First-principles data

clean (110) surface of molybdenum, bis(acetylacetonato)dioxomolybdenum adsorbed on a full inhibitor layer of bis(dimethylamino)dimethylsilane (bound by SiMe2(NMe2)2 → SiC6H17N2* + ½ H2; 2.0 per nm²), A = 1.54 nm² per cell by optB88-vdW//r2SCAN+rVV10 (remark: not checked against measurements; it binds more strongly between the inhibitors; the adsorbed precursor is ionized, so this holds only at about one per cell) → adsorption energy of the intact molecule, negative when bound -1.37 eV
interstitial O in non-crystalline In2O3, where at net charge 0 the defect is a peroxide dumbbell, its two O ends bound to In at 2.12/2.20 Å and 2.17/2.21 Å respectively by HSE (remark: a learned potential made the glass; not checked against measurements, and a related check on crystals missed; a single hole may be bound too weakly; one site in one model) → effective correlation energy U_eff -0.82 eV
free pair of neutral aluminum and iodine atoms, lowest-energy state found, ratio of the interatomic potential to the unscreened nuclear repulsion by scalar-relativistic r2SCAN (remark: not checked against measurements) → screening function at an interatomic distance of 1.2 Å 0.00694, screening function at an interatomic distance of 1.3 Å 0.00521, screening function at an interatomic distance of 1.4 Å 0.00382, screening function at an interatomic distance of 1.5 Å 0.00269, screening function at an interatomic distance of 1.6 Å 0.00178, screening function at an interatomic distance of 1.8 Å 0.000493
centrosymmetric orthorhombic (Pbcn) HfO2 with Ti dopants on 6.25% of the metal sites, epitaxially strained to the (111) plane of the polar phase at +2% biaxial strain, in its own lowest-energy orientation, single Hf30Ti2O64 SQS by DFT-LDA (remark: not checked against measurements) → smallest of the three pseudocubic lattice parameters 4.938 Å, pseudocubic lattice parameter bpc, with apc ≤ bpc ≤ cpc 5.103 Å, maximum pseudocubic lattice parameter 5.464 Å
gaseous B(SiH3)2⁻, triplet, anion of: bis(silyl)boron by ωB97X-D3(BJ) → zero point energy (ZPE) 1.366 eV
gaseous IrCp(PH3)⁻, doublet, anion of: (cyclopentadienyl)(phosphine)iridium by ωB97X-D3(BJ) → Hirshfeld atomic charge of Ir -0.27 e, Cp ligand charge (Hirshfeld) -0.52 e, q_Hirshfeld(PH3) -0.21 e, Ir Hirshfeld spin population 0.75, Hirshfeld spin on Cp 0.15, PH3 ligand spin population (Hirshfeld) 0.11
Al3Ni2 (space group P-3m1, trigonal), O atoms randomly occupying interstitial sites, concentration of 3.0 per 100 lattice sites, initially placed at the site identified by a DFT search, no lattice vibrations, isotropic average by PBEsol + Kubo-Greenwood (remark: not checked against measurements; the interstitials may not be on their most stable site; another site could change it twofold or more; many interstitials left their starting site) → residual electrical resistivity 48.8 μΩ·cm, specific residual resistivity of the defects ρ0/c 16 μΩ cm per % of sites
gas-phase ion-pair dissociation e⁻ + RuCl2(NH2) → RuCl(NH2)⁺ + Cl⁻ + e⁻ by r2SCAN-D4//ωB97X-D3(BJ) (remark: not checked against measurements) → thermochemical threshold at 0 K 7.99 eV
Σ57 (227)[1-10] symmetric tilt grain boundary in fcc Al by RPBE (remark: not checked against measurements) → work of separation of the interface 1.45 J/m²
decomposition SiCl2F* → SiCl2* + F* over Si-terminated IrSi(011), indexed with b < a < c by harmonic transition-state theory on optB88-vdW//rev-vdW-DF2 (remark: the same calculation in rev-vdW-DF2 missed its lab check on barriers) → log10 of the forward rate constant in s⁻¹ at 200 °C 9.0, log10 of the forward rate constant in s⁻¹ at 300 °C 9.6, log10 of the forward rate constant in s⁻¹ at 400 °C 10.0, log10 of the site-normalized backward rate constant in s⁻¹ at unit coverages, 300 °C 5.2
a free-standing (100) film of 6 cation layers cut from polar orthorhombic (Pca21) HfO2, polar axis c, 2×1 cell, bare by r2SCAN+rVV10 (remark: not checked against measurements) → separation of cation layers 1 and 2 (layer 1 outermost, mean of the two faces) 2.649 Å, separation of cation layers 2 and 3 (layer 1 outermost, mean of the two faces) 2.638 Å, separation of cation layers 3 and 4 (layer 1 outermost, mean of the two faces) 2.629 Å
reaction Ru(MeCp)2* + H* → Ru(MeCp)* + MeCpH* on Ru(0001), MeCpH: 1-methylcyclopentadiene by RPBE//rev-vdW-DF2 (remark: the path may rise further; only an estimate, as no saddle converged) → barrier height from the separately adsorbed reactants 1.74 eV
Cu_i in amorphous Nb2O5, charge state +2, averaged over cells by r²SCAN (remark: a learned potential made the glass) → Bader net charge qB of Cu at the top of the migration barrier 1.17 e, M_tot (migration transition state) 1 Bohr magnetons, first-neighbor distance of Cu at the saddle point for migration 1.90 Å, transition-state strain energy of the glass matrix for migration 2.00 eV
cuprite Cu2O, Ta replacing Cu by r2SCAN with HSE06 band edges (remark: spin-orbit coupling matters here, and is left out; less sure for a partly filled d or f shell) → acceptor level (-1/0) above Ev 1.39 eV, acceptor level (-1/0) below Ec 0.65 eV
free pair of neutral manganese and krypton atoms, most stable electronic state found, E = 0 for the dissociated atoms by scalar-relativistic CCSD(T) (remark: not checked against measurements) → pair interaction energy at an interatomic distance of 2.6 Å 0.730 eV, pair interaction energy at an interatomic distance of 2.8 Å 0.465 eV, pair interaction energy at an interatomic distance of 3 Å 0.293 eV, pair interaction energy at an interatomic distance of 3.25 Å 0.159 eV, pair interaction energy at an interatomic distance of 3.5 Å 0.082 eV, pair interaction energy at an interatomic distance of 3.75 Å 0.040 eV
Mo(NH)Cl2* → MoCl2* + NH* on the Mo/N-terminated β-Mo2N(001) surface by harmonic transition-state theory on optB88-vdW//rev-vdW-DF2 (remark: the same calculation in rev-vdW-DF2 missed its lab check on barriers) → log10 of the forward rate constant in s⁻¹ at 200 °C 2.2, log10 of the forward rate constant in s⁻¹ at 300 °C 4.0, log10 of the forward rate constant in s⁻¹ at 400 °C 5.2, log10 of the site-normalized backward rate constant in s⁻¹ at unit coverages, 300 °C 2.8
α-cristobalite SiO2(101) with an F coverage of 4.9 nm⁻², ligand transfer F* + AlCl3 → Cl* + AlFCl2, which hands Cl to a top Si atom (originally bonded to 3 O and 1 F), surface area of 1.63 nm² per cell by rev-vdW-DF2//r2SCAN+rVV10 (remark: not checked against measurements) → E_ads before reaction (negative = bound) -0.55 eV, ΔEr from isolated reactants to desorbed products 0.24 eV, ΔE from separated reactants to adsorbed products, prior to desorption -0.39 eV, ΔE_des of the gaseous product 0.62 eV
(010)-oriented α-phase MoO3 (initially adsorbate-free) with 2 F substituted per O removed, at 10.8 O removed per nm², reaction O(surface) + 2 HF(g) → 2 F(surface) + H2O(g), surface area of 1.29 nm² per cell by (RPA+rSE)@PBEsol//r2SCAN+rVV10 (remark: not checked against measurements; a rebuilt layer, which a real surface needn't reach; rSE may overbind here; the slab may be too thin) → mean energy change of the reaction on going from zero to this coverage -0.55 eV
rearranged bare β-Ga2O3(010) after 2-for-1 replacement of oxygen by bromine (2.9 O replaced per nm²), reaction O(surface) + Br2(g) → 2 Br(surface) + 1/2 O2(g), surface area of 1.37 nm² per cell by HSE06//r2SCAN+rVV10 (remark: not checked against measurements; a rebuilt layer, which a real surface needn't reach) → mean energy change of the reaction on going from zero to this coverage -0.83 eV
one N atom on free-standing graphene with a six-atom hole (one ring) whose 6 rim atoms are replaced by N by HSE06-D3(BJ) on r2SCAN+rVV10 geometries (remark: barely checked against measurements) → energy required to remove the atom from its most stable site to the free-atom state 1.85 eV, energy relative to ½ N2 (at its deepest site) 3.02 eV, energy relative to an adatom on the pristine sheet (at its deepest site) -1.44 eV
the gas-phase dissociative electron attachment e⁻ + GeCl3(NiPr2) → GeCl3 + NiPr2⁻ by PBE0-D3(BJ)//ωB97X-D3(BJ) (remark: not checked against measurements) → thermochemical threshold at 0 K 2.24 eV
gas-phase dissociative ionization e⁻ + GaHMeCl → GaHCl⁺ + CH3 + 2 e⁻ by CCSD(T)//ωB97X-D3(BJ) (remark: not checked against measurements) → thermochemical threshold at 0 K 10.76 eV
wz-GaN with a cation-site La concentration of 16.7%, (0001) layer biaxially strained by +1%, one quasi-random Ga40La8N48 structure, one polar domain by r2SCAN+rVV10 (remark: not checked against measurements) → C11 251 GPa, C12 116 GPa, C13 99 GPa, C33 279 GPa, C44 68 GPa
Pca2₁ HfO2 with 6.25% Pb on cation sites, compensated by vacancies on 3.12% of O sites, fully relaxed, single Hf30Pb2O62 SQS by r2SCAN+rVV10 → V/N_cation 33.46 Å^3, average polar distortion amplitude per anion, measured from the fluorite positions 0.284 Å